Simulation summary

the aqueous oxidation of the Ga-P bond of Ga(OH)2(H2O)-PH2 (a cluster model of GaP) by Cl2, 3 further explicit waters, etchant at 1 mol/L, multistep oxidation | ωB97M-V/C-PCM//B3LYP-D4 (remark: this method missed its lab check; no saddle was found, so a constrained structure stands in for it; includes the metal's uptake of water; the metal may hold too few waters) | Gibbs energy of the first transition state relative to the separated reactants, P-Cl forms and Cl-Cl breaks, 25 °C -10.1 kJ/mol
oxidation of the Si–Ge bond in the SiGe cluster model SiH₂(GeH₃)-GeH₃ by HO₂⁻ in water, multistep oxidation pathway, [etchant] = 1 M, without additional explicit water | ωB97M-V/SMD//B3LYP-D4 (remark: this method missed its lab check; no saddle was found, so a constrained structure stands in for it; with so few waters the separated reactants lie too high, so the etchant seems too reactive) | G_rel of the 1st TS (forming Si–O bond, 25 °C, zero at separated reactants) 27.9 kJ/mol
Ge–H cleavage reaction of GeH₃-H with NH₂O⁻ in water, 3 extra explicit H2O, [etchant] = 1 M, direct route, no adduct | ωB97M-V/C-PCM//B3LYP-D4 (remark: this method missed its lab check; no saddle was found, so a constrained structure stands in for it) | G(TS1) − G(separated reactants) for Ge-O formation and Ge-H cleavage at 25 °C 110.0 kJ/mol
the aqueous cleavage of the Si-O bond of Si(OH)3-OH by water (helped by H2SO4), 3 further explicit waters, etchant at 1 mol/L, its parts already together, associative path | r2SCAN-D4/SMD//B3LYP-D4 (remark: this method missed its lab check; in ωB97M-V/SMD it lies below a neighboring minimum, so is no barrier from that side) | ΔG at 25 °C from the separated reactants to the first transition state (Si–O bond formation with hydrogen transfer) 49.9 kJ/mol | Gibbs energy ΔG of transition state 2 (transfer of hydrogen) relative to the infinitely separated reactants at 25 °C 46.1 kJ/mol
O-O-bond-conserving cleavage of the Si-N bond of Si(OH)₃-N(SiH₃)₂ by H₂O₂ in water (cluster model of silicon nitride), 3 additional explicit water molecules, 1 M etchant, associative mechanism | PBE0-D3(BJ)/SMD//B3LYP-D4 (remark: this method missed its lab check; in ωB97M-V/SMD it lies below a neighboring minimum, so is no barrier from that side) | ΔG at 25 °C from the separated reactants to the first transition state (Si–O bond formation with hydrogen transfer) 73.1 kJ/mol
aqueous-phase scission of the indium–oxygen bond in InCl₂(H₂O)-OIn(OH)₂(H₂O) (a molecular model for In₂O₃) by H₃PO₄, extra explicit waters: 3, etchant: 1 M, path: new group binds to the metal first | LC-ωPBE-D3(BJ)/SMD//B3LYP-D4 (remark: this method missed its lab check; in ωB97M-V/SMD it lies below a neighboring minimum, so is no barrier from that side; includes the metal's uptake of water; the metal may hold too few waters; forms with a further bridge, which can be much lower, were left out) | ΔG at 25 °C from the separated reactants to the first transition state (In–O bond formation with hydrogen transfer) -67.3 kJ/mol
cleavage of the Ge–Ge bond in the Ge cluster model GeH(GeH₃)(OH)-GeH₃ by aqueous NH₂O⁻, 3 additional explicit water molecules, 1 M etchant, associative mechanism | PBE0-D3(BJ)/SMD//B3LYP-D4 (remark: this method missed its lab check; no saddle was found, so a constrained structure stands in for it) | G_rel of the 1st TS (forming Ge–O bond, 25 °C, zero at separated reactants) 23.5 kJ/mol
aqueous oxidation of the Ge-Ge bond of Ge(OGeH3)3-GeH3 (a cluster model of germanium under its native oxide) by peracetic acid, explicit solvation by 3 extra waters, 1 molar etchant, oxidation in more than one elementary step | PBE0-D3(BJ)/SMD//B3LYP-D4 (remark: this method missed its lab check; a structure keeps a stray imaginary mode; the vibrations don't confirm a saddle) | Gibbs free energy of the first transition state (Ge-O bond formation and 2 H transfers) relative to the separated reactants at 25 °C 76.6 kJ/mol
aqueous-phase scission of the silicon–oxygen bond in SiF₃-OSiH₃ (a molecular model for SiO₂) by H₃PO₄, 1 explicit waters beyond the reactants, c(etchant) = 1 mol/L, associative | LC-ωPBE-D3(BJ)/SMD//B3LYP-D4 (remark: this method missed its lab check; in ωB97M-V/SMD it lies below a neighboring minimum, so is no barrier from that side) | G_rel of the 1st TS (forming Si–O bond, 25 °C, zero at separated reactants) 24.6 kJ/mol | TS3 free energy referenced to the free reactants (H transfer, 25 °C) 26.7 kJ/mol
rupture of the Si–N linkage of SiF₃–NHSiF₃ (a molecular model of silicon nitride) on reaction with the F⁻ ion in water, 3 additional explicit water molecules, 1 M etchant, associative mechanism | ωB97M-V/C-PCM//B3LYP-D4 (remark: this method missed its lab check) | G_rel of the 1st TS (forming Si–F bond, 25 °C, zero at separated reactants) 20.0 kJ/mol | free-energy difference at 25 °C (first intermediate, an adduct, minus separated reactants) -56.9 kJ/mol | Gibbs energy at 25 °C of the second transition state, where the silicon–oxygen bond forms, referenced to infinitely separated reactants -37.1 kJ/mol | ΔG(separated reactants → adduct Int2) at 25 °C -45.1 kJ/mol | G(TS3, 3 H transfers) − ΣG(isolated reactants) at 25 °C 0.7 kJ/mol | Gibbs free energy change for forming the third intermediate (adduct) from the isolated reactants at 25 °C -57.9 kJ/mol
aqueous-phase scission of the tantalum–oxygen bond in TaO(OH)₂-OTaO(OH)₂ (a molecular model for Ta₂O₅) by H₃PO₄, extra explicit waters: 3, etchant: 1 M, path: new group binds to the metal first | ωB97M-V/C-PCM//B3LYP-D4 (remark: this method missed its lab check; includes the metal's uptake of water; the metal may hold too few waters; forms with a further bridge, which can be much lower, were left out) | G_rel of the 1st TS (forming Ta–O bond, 25 °C, zero at separated reactants) -108.5 kJ/mol | Gibbs free energy of the first intermediate (bond intact, new non-water ligand on the metal) relative to the separated reactants at 25 °C -174.8 kJ/mol | Gibbs energy ΔG of transition state 2 (transfer of hydrogen) relative to the infinitely separated reactants at 25 °C -133.7 kJ/mol | TS3 free energy vs. free reactants (Ta-O bond rupture, 25 °C) -96.1 kJ/mol
aqueous Ga(OH)₂(H₂O)-NHGa(OH)₂(H₂O) + F⁻ reaction (Ga–N cleavage, GaN cluster model), extra explicit waters: 3, etchant: 1 M, path: new group binds to the metal first | ωB97M-V/SMD//B3LYP-D4 (remark: this method missed its lab check; includes the metal's uptake of water; the metal may hold too few waters; forms with a further bridge, which can be much lower, were left out) | G_rel of the 1st TS (forming Ga–F bond, 25 °C, zero at separated reactants) 16.7 kJ/mol
aqueous cleavage of the Si-N bond of the silicon-rich nitride cluster model Si(SiH₃)₂(NH₂)-NHSiH₃ by H₃PO₄, 3 additional explicit water molecules, 1 M etchant, associative mechanism | LC-ωPBE-D3(BJ)/SMD//B3LYP-D4 (remark: this method missed its lab check; no saddle was found, so a constrained structure stands in for it) | G_rel of the 1st TS (forming Si–O bond, 25 °C, zero at separated reactants) 15.2 kJ/mol | TS3 free energy vs. free reactants (Si-N bond rupture, 25 °C) -11.4 kJ/mol
Si–N bond cleavage in the silicon nitride cluster model Si(NH₂)F₂-NHSiH₃ by HF with H₃PO₄ in aqueous solution, 3 more waters included explicitly, 1 mol dm⁻³ etchant with its components already associated, proceeds associatively | LC-ωPBE-D3(BJ)/SMD//B3LYP-D4 (remark: this method missed its lab check; no saddle was found, so a constrained structure stands in for it) | ΔG at 25 °C from the separated reactants to the first transition state (Si–O bond formation with hydrogen transfer) 41.5 kJ/mol
OH⁻ attack, with N(CH₃)₄⁺, on the Si-Si bond of SiF₂-Si in water, at an edge site of a ten-atom Si cluster capped with H that models a Si(100) surface, 3 more waters included explicitly, 1 mol dm⁻³ etchant with its components already associated, proceeds associatively | LC-ωPBE-D3(BJ)/SMD//B3LYP-D4 (remark: this method missed its lab check; no saddle was found, so a constrained structure stands in for it) | ΔG at 25 °C from the separated reactants to the first transition state (Si–O bond formation with hydrogen transfer) 37.3 kJ/mol
aqueous-phase scission of the silicon–tin bond in SiH₂(OH)-SnH₃ (a molecular model for SiGeSn) by the HF₂⁻ ion, 3 additional explicit water molecules, 1 M etchant, associative mechanism | LC-ωPBE-D3(BJ)/SMD//B3LYP-D4 (remark: this method missed its lab check; no saddle was found, so a constrained structure stands in for it) | G_rel of the 1st TS (forming Si–F bond, 25 °C, zero at separated reactants) 50.8 kJ/mol